DFT results

bond cleavage in PH3* yielding PH2* and H* on the Mo/N-terminated (001) facet of β-phase Mo2N
functional: r2SCAN+rVV10//rev-vdW-DF2
remark: the same calculation in rev-vdW-DF2 missed its lab check; the saddle is mainly another motion than the bond's breaking
E_a from the adsorbed reactant: 0.10 eV
E_TS − E(gas-phase reactant): -1.27 eV

interstitial molecular N2 in amorphous In-Ga-Zn-O with In:Ga:Zn of 2:2:1, site beside a cavity, molecular N2 when q = 0, no metal–N bond at either end, n-type limit with E_F at the CBM, vs. N2 gas
functional: r2SCAN
remark: a learned potential made the glass; not checked against measurements; without dispersion; one site in one model
formation energy in charge state 0: 1.10 eV

Ir(111) with one fcc-bound O atom per four top-layer Ir atoms (2×2 periodicity), surface O atom (bonded to Ir, and to Hf of the adsorbate; 0.8 Å above the adsorbate-free surface's top heavy atom) beside reacted HfI4 (split into HfI3 (on Ir and O) and I (on Ir)), at a coverage of 0.98/nm²
functional: r2SCAN ΔSCF on r2SCAN+rVV10 geometries
remark: its lab check passed, but had no case like this; other products may be lower
oxygen 1s electron binding energy below the Fermi level after calibration against a single experimental peak: 528.98 eV

incoming H atom adsorbed on Rh(111) with 7.9 CH3 per nm² already on the surface, 1.01 nm² surface supercell
functional: rev-vdW-DF2
remark: the search may have missed a lower arrangement of the layer
shortest interfacial H–Rh bond, adsorbate H to surface Rh: 1.79 angstrom

H/Si(110), reaction SiH3(g) + H* → SiH4(g) (abstraction by a radical) at a surface Si atom, surface cell area 1.25 nm²
functional: r2SCAN+rVV10
remark: not checked against measurements; the surface has already gained unpaired spins
E_ads before reaction (negative = bound): -0.28 eV

wurtzite ZnO with Na on 4.17% of the cation sites and In on 4.17% of the cation sites, stress-free, one quasi-random Zn44Na2In2O48 cell
functional: LDA
remark: not checked against measurements
static relative permittivity ε_r normal to c at constant strain: 9.52
static dielectric constant parallel to c at constant strain, ε_∥^S: 10.42

InGaZnO4 in the amorphous phase, O atom (bonded to 1 In and 2 Ga; 2.92 Å from the defect) at an O vacancy holding one H (charge -1; as H on metal; the missing O was bonded to 1 In, 1 Ga and 1 Zn; nearest metals In at 1.9 Å, Ga at 2.1 Å, Zn at 2.1 Å, Ga at 2.8 Å and Ga at 3.2 Å)
functional: r2SCAN
remark: not checked against measurements; a learned potential made the glass; it may ionize in a larger cell; metals trap two of the electrons, and in HSE06 such forms are almost never as stable as charge +1; without the cell's charged background, about 0.2 eV higher per unit of positive charge; with the core hole its sign may differ
initial-state chemical shift of the O 1s binding energy from its mean in the defect-free film: 0.27 eV
initial-state O 1s core-level binding energy shift relative to the same atom in the defect-free structure: 0.02 eV

Lu-doped m-HfO2 (P21/c), 18.8 cat% Lu, with 4.69% compensating O vacancies, no applied stress, one SQS realization with cell contents Hf26Lu6O61
functional: r2SCAN+rVV10
average effective coordination number of Lu: 6.5
mean Lu bond length: 2.231 angstrom
average effective coordination number of Hf: 6.4
mean Hf bond length: 2.114 angstrom
average effective coordination number of O: 3.4
mean O bond length: 2.131 angstrom

tetragonal TiAl3 [No. 139], interstitial Cl (Cl(i)) diffusion, fast-diffusion direction, parallel to the (001) plane
functional: PBEsol + harmonic transition-state theory on rescaled r2SCAN geometries and vibrations
remark: not checked against measurements; most of the impurity would be trapped at vacancies, so a measured diffusivity would be lower
log₁₀ D (D in m²/s) at 100 °C: -11.7
log₁₀ D (D in m²/s) at 400 °C: -9.4
log₁₀ D (D in m²/s) at 800 °C: -8.3
diffusion activation energy Q (from the slope of the Arrhenius plot at 400 °C): 0.39 eV
log₁₀[D₀/(m² s⁻¹)] at 400 °C: -6.5

bare Cu(111) surface, reaction HfCp(NMe2)3 → C11H22HfN3* + H* (by C-H scission; HfCp(NMe2)3 = (cyclopentadienyl)tris(dimethylamido)hafnium) at a full inhibitor layer of 1,3-dimethylimidazol-2-ylidene (bound by IMe → C5H7N2* + ½ H2; 3.4 per nm²), less one molecule per cell,, 1.48 nm² surface unit cell
functional: r2SCAN+rVV10
remark: not checked against measurements; a higher saddle may lie on the way; an unconfirmed saddle; the inhibitors move aside, over an unknown barrier
apparent activation energy relative to the separated reactants: 0.68 eV
reaction barrier from the adsorbed state: 1.66 eV
inhibitor-induced shift in transition-state energy (inhibited minus uninhibited surface, each at its best site): 1.32 eV

thermal atomic layer deposition of Al3Ta from Ta(CH3)3Cl2 followed by Al(CH3)3 on the Al-terminated Al3Ta(110) surface, doses: 10 Pa for 2 s then 100 Pa for 10 s, with 5 s purges
functional: a mean-field microkinetic model on optB88-vdW//rev-vdW-DF2 (worse than guessing on published processes)
remark: this model missed its lab check; growth from the precursor alone may be false; the model has no sink for the precursor's carbon, so any that stays limits growth; saturation is unsure, as dense layers rebuild the surface; no growth of Al3Ta, with solid TaC favoured; that may be false, as this functional puts deposition too far uphill; not yet steady
net Al atom uptake per ALD cycle at 100 °C: -0.0077 atoms/nm²
net Ta atom uptake per ALD cycle at 100 °C: 0.0061 atoms/nm²
net Al atom uptake per ALD cycle at 200 °C: 0.00 atoms/nm²
net Ta atom uptake per ALD cycle at 200 °C: 0.011 atoms/nm²
net Al atom uptake per ALD cycle at 300 °C: 0.096 atoms/nm²
net Ta atom uptake per ALD cycle at 300 °C: 0.041 atoms/nm²

Lu adatom on Al-terminated L12 Al3Lu(110), non-reconstructed surface, lowest-γ termination
functional: PBEsol
remark: the same calculation in r2SCAN missed its lab check on pure metals' adatoms; its lowest form is Lu on Al's site plus Al adatom; this ideal face wouldn't be stable in equilibrium
migration barrier perpendicular to [001]: 0.98 eV
activation energy Q for diffusion transverse to [001], formation plus migration, at exact stoichiometry and 300 °C: 1.83 eV
migration energy perpendicular to [001] referenced to the lowest metastable state on the path: 0.94 eV

S substituting for Si at the Σ5 (310)[001] symmetric tilt grain boundary in fluorite NiSi2, one solute atom per 0.92 nm²
functional: RPBE
remark: not checked against measurements
min E_seg vs. substitutional solute in bulk NiSi2 (E_seg < 0: segregation favored): -0.87 eV

rutile (TiO2), O-site vacancy (V(O)), charge 0, spin 1, about C1 symmetry, nucleus: O with 3 Ti at 1.88 to 2.03 Å, 2.03 Å from the atom with the most spin
functional: DD-PBE0 on HSE06 geometries
isotropic part of the ¹⁷O hyperfine tensor: 2.64 MHz
¹⁷O axial hyperfine parameter b with A∥ = a + 2b: -1.23 MHz
integrated spin magnetization in the atom's Voronoi volume: 0.012 electrons

OSG network (SiCOH) of composition Si22C22O33H66 with as many CH3 groups as silicon atoms, reaction Si-O + NH3 → Si-NH2 + H-O of one molecule with one Si-O bond, at one 1.62 Å bond picked as typical, with the attacked Si bonded to 3 O and 1 C, and the leaving O to 2 Si at an angle of 150° to the bond, before the molecule comes
functional: r2SCAN+rVV10
remark: the glass is a bond-switching model
Bader charge on Si at the site of attack: 3.16 e
Bader charge q(O) of the leaving atom: -1.65 e

bare α-Al2O3(0001), surface Al atom (bonded to 3 O, and to C of the adsorbate; 0.6 Å above the adsorbate-free surface's top heavy atom) beside reacted AlHMe2 (split into CH3Al (on O), H (on Al) and CH3 (on Al)), coverage 0.73 per nm²
functional: r2SCAN on r2SCAN+rVV10 geometries
remark: other products may be lower
initial-state Bader charge of Al (no core hole): 2.43 e
Q_Bader of Al (final state, incl. core-hole charge): 2.79 e

non-crystalline Ga-Zn oxide of metal composition Ga:Zn = 1:1, O vacancy (charge +1; the missing O was bonded to 2 Ga and 1 Zn; nearest metals Ga at 1.8 Å, Zn at 2.0 Å, Ga at 2.7 Å, Ga at 3.5 Å and Ga at 3.6 Å)
functional: HSE06 on r2SCAN geometries
remark: not checked against measurements; a learned potential made the glass; this form is never the stable one in HSE06
standard deviation of the complete electron paramagnetic resonance line shape from hyperfine coupling to indium, gallium and hydrogen nuclei: 109.5 mT
standard deviation σ of the entire In, Ga and H hyperfine pattern in ESR after removing the nucleus with the largest contribution: 1.2 mT
spin-density participation ratio normalised to a cell of about 160 atoms: 0.024

gas-phase dissociative electron attachment e⁻ + Ni(dmamp)2 → Ni(dmamp) + dmamp⁻, dmamp: 1-dimethylamino-2-methyl-2-propoxo
functional: B2GP-PLYP-D3(BJ)//ωB97X-D3(BJ)
remark: not checked against measurements; spin-contaminated; an electronic state is unsure
reaction threshold energy from thermochemistry at 0 K: 3.39 eV

amorphous mixed oxide of indium, gallium and zinc in the atomic proportions 10:1:1, O atom (bonded to 3 In at 2.04 to 2.10 Å) (the lower in coupling of 2 such), pristine structure from quench run 4
functional: LAK on r2SCAN geometries
remark: such values missed their lab check; a learned potential made the glass
¹⁷O quadrupole coupling constant (C_Q): 4.15 MHz

second intermediate in the aqueous cleavage of the Ge-Ge bond of GeHF2-GeH3 (a cluster model of germanium) by HF2⁻, 3 further explicit waters, etchant at 1 mol/L, associative path; at this point: adduct
functional: ωB97M-V/SMD//B3LYP-D4
WBI of the Ge–Ge bond to the leaving group: 0.90
partial charge on the central Ge from IAO population analysis: 1.18 e
charge of the departing Ge atom in the intrinsic atomic orbital basis: 0.21 e

hydrogenated a-SiCN containing 39 atom % H (Si36N22C28H54 supercell), one HCl molecule, saddle point at one cell's diffusion bottleneck, centred 0.98 Å from the closest atom of the pristine glass, with a shortest contact of 2.05 Å (H–H)
functional: r2SCAN+rVV10
remark: the glass is a bond-switching model; for the intact gas, which may also react with the glass; the gas reacts beyond the saddle
harmonic vibrational frequency of the guest's highest mode with the glass atoms frozen: 2870 1/cm
2nd highest harmonic frequency of the guest (host atoms fixed): 350 1/cm
3rd highest harmonic vibrational wavenumber of the guest in the rigid glass: 250 1/cm
rigid-host harmonic frequency ω of guest mode 4 (in descending order of frequency): 170 1/cm
rigid-host harmonic frequency ω of guest mode 5 (in descending order of frequency): 150 1/cm

alpha-SnO [No. 129], La-on-Sn substitution (La(Sn)), chemical potentials referenced to the elemental phases
functional: HSE06
remark: an unsure finite-size correction; a hybrid suits this metal reservoir poorly; not checked against measurements
defect formation energy E^f for a mid-gap Fermi level: -3.89 eV
lowest-formation-energy charge state at midgap: 1 e
energy of formation for net charge +1 with the electron chemical potential at the VBM: -4.06 eV

cleavage of the Si–O bond by HF in water for the Si(OSiH3)3-OSiH3 cluster model of SiO2, microsolvated by 3 extra waters, 1 mol/L etchant, associative route
functional: ωB97M-V/C-PCM//B3LYP-D4
remark: this method missed its lab check; in ωB97M-V/SMD it lies below a neighboring minimum, so is no barrier from that side
Gibbs energy ΔG of transition state 2 (transfer of hydrogen) relative to the infinitely separated reactants at 25 °C: 60.8 kJ mol⁻¹
Gibbs free energy of TS3 (Si-O bond cleavage) relative to the separated reactants at 25 °C: 52.4 kJ mol⁻¹

Ni(tmeda)Cl2 adsorbed on Ni(111), tmeda: tetramethylethylenediamine
functional: rev-vdW-DF2
remark: this method missed its lab check; some starts fell apart, so it may be short-lived
adsorbate binding energy (negative = attractive): -2.21 eV
E_form (ref. Ni(s), CH4(g), NH3(g), HCl(g), H2(g)): 2.89 eV